DFT results

A neutral In monovacancy in InGa2P3 (No. 115) (24-atom cell) was studied in r2SCAN (remark: doubtful: the moment doesn't fit the electron count, so bands are partly filled on this k-mesh), where its net μ_spin per cell equals 1.466 μ_B and its maximum atom-resolved spin moment equals 0.241 μ_B.